Within B3LYP-D4/C-PCM, the wet-etch reaction in which aqueous OH⁻ breaks the Si-Si bond of silicon modeled as a SiF3-SiH3 cluster (3 further explicit waters, etchant at 1 mol/L, associative path) (remark: this method missed its lab check) is found to have a Gibbs energy rise at 25 °C (between the two points that set ωB97M-V's barrier) of 88.7 kJ/mol. Within r2SCAN, one H trapped in an O vacancy in amorphous InGaZnO4 (charge +1, with H bonded to Zn at 1.76 Å, In at 1.89 Å, and 2.76 Å from the nearest O) (remark: a learned potential made the glass; this method's wavenumbers just missed their lab check) is found to have a highest harmonic wavenumber of H of 1414 cm-1 and a Bader charge of H of -0.47 e.